{"compound": "Zn3SeTe2", "space_group": "I-4m2", "method": "LDA", "remark": "without LO-TO splitting", "top optical phonon [cm-1]": 228}
{"compound": "Fe2OsB3", "space_group": "R32", "method": "PET-OMat-S (machine-learned potential)", "remark": "without LO-TO splitting", "top optical phonon [cm-1]": 667}
{"compound": "PtCoAl", "space_group": "Pnma, No. 62", "method": "r²SCAN", "remark": "doubtful; without LO-TO splitting", "top optical phonon [cm-1]": 333}
{"compound": "GeTi3O8", "space_group": "P2/m, No. 10", "method": "PBEsol", "remark": "without LO-TO splitting", "top optical phonon [cm-1]": 799}
{"compound": "MgGeSi2N4", "space_group": "I-4, No. 82", "method": "PET-OMat-S (machine-learned potential)", "remark": "without LO-TO splitting", "top optical phonon [cm-1]": 870}
{"compound": "Pb3HgSSe3", "space_group": "Pm", "method": "PBEsol", "remark": "without LO-TO splitting", "top optical phonon [cm-1]": 230}
{"compound": "Pd3Ni3GeSi5", "space_group": "P4mm, No. 99", "method": "SevenNet-l3i5 (machine-learned potential)", "remark": "doubtful: it relaxed to a cell whose proportions differ from the given one's by over 8%; without LO-TO splitting", "top optical phonon [cm-1]": 440}
{"compound": "CoAg4Cu5", "space_group": "P3m1, No. 156", "method": "EAM (force field)", "remark": "without LO-TO splitting", "top optical phonon [cm-1]": 258}
{"compound": "ZnCl2", "system": "2D sheet", "method": "LDA", "remark": "without LO-TO splitting", "top optical phonon [cm-1]": 291}
{"compound": "TiMoIr4Ag2", "space_group": "P-4m2, No. 115", "method": "SevenNet-0 (machine-learned potential)", "remark": "without LO-TO splitting", "top optical phonon [cm-1]": 182}
{"compound": "GdCN2F", "space_group": "Cmcm", "method": "SevenNet-0 (machine-learned potential)", "remark": "without LO-TO splitting", "top optical phonon [cm-1]": 2039}
{"compound": "Mg4YSe5", "space_group": "I4/mmm, No. 139", "method": "PET-OMAD-S (machine-learned potential)", "remark": "without LO-TO splitting", "top optical phonon [cm-1]": 251}
{"compound": "Ge2Si7C", "space_group": "Imm2", "method": "PBEsol", "remark": "without LO-TO splitting", "top optical phonon [cm-1]": 531}
{"compound": "V6AgAu", "space_group": "Pm-3, No. 200", "method": "PET-MAD-S 1.6 (machine-learned potential)", "remark": "without LO-TO splitting", "top optical phonon [cm-1]": 241}
{"compound": "ordered Hf0.5Zr0.5IrCoCd", "space_group": "P-4m2, No. 115", "method": "PBEsol", "remark": "without LO-TO splitting", "top optical phonon [cm-1]": 219}
{"compound": "Cu4NiAl5", "space_group": "P4/mmm", "method": "PBEsol", "remark": "without LO-TO splitting", "top optical phonon [cm-1]": 366}
{"compound": "Ta5Pd", "space_group": "C2/m", "method": "PET-OMAD-S (machine-learned potential)", "remark": "without LO-TO splitting", "top optical phonon [cm-1]": 180}
{"compound": "Ti2CoAl3", "space_group": "Cmmm, No. 65", "method": "MACE-MPA-0 (machine-learned potential)", "remark": "without LO-TO splitting", "top optical phonon [cm-1]": 371}
{"compound": "C8H10ClN3O", "space_group": "P-1, No. 2", "system": "under 0.5 GPa", "method": "r²SCAN+D3(BJ)", "remark": "without LO-TO splitting", "top optical phonon [cm-1]": 3594}
{"compound": "KAg3HfTe4", "space_group": "P-43m", "method": "LDA", "remark": "without LO-TO splitting", "top optical phonon [cm-1]": 221}
{"compound": "Sr3Al", "space_group": "P4/mmm, No. 123", "method": "PBEsol", "remark": "without LO-TO splitting", "top optical phonon [cm-1]": 183}
{"compound": "ordered Hg0.5Mg0.5S", "space_group": "R3m, No. 160", "method": "PBEsol", "remark": "without LO-TO splitting", "top optical phonon [cm-1]": 329}
{"compound": "BaYNaTe3", "space_group": "Cmcm, No. 63", "method": "PET-OMAD-S (machine-learned potential)", "remark": "without LO-TO splitting", "top optical phonon [cm-1]": 234}
{"compound": "Cu4CdSnS6", "space_group": "P2/m, No. 10", "method": "PET-OMat-S (machine-learned potential)", "remark": "without LO-TO splitting", "top optical phonon [cm-1]": 279}